h-BN, initially P63/mmc / GW (G₀W₀@PBE) / computed band gap 4.9 eV; vs experimental value: band gap 6.4 eV (hexagonal, approximate)
CdMgSTe (#156), under biaxial strain of +3% in the (0001) plane / GW (G₀W₀@PBE) / computed smallest direct gap 1.590 eV